Calculated properties

At the r²SCAN+rVV10 level, a free-standing α-Al2O3(10-10) thin film (corundum, R-3c, 12 cation layers) (orientation given for a 4.8 × 4.8 × 13.0 Å bulk cell, 2 × 2 nitrogen atoms replacing 2 × 3 oxygen atoms per 62 Å² cell on each face) (remark: not checked against measurements) shows a mean bond length of O bound to 3 cations (at the surface) of 1.82 Å and a mean Bader charge of O bound to 3 cations (at the surface) of -1.67 e.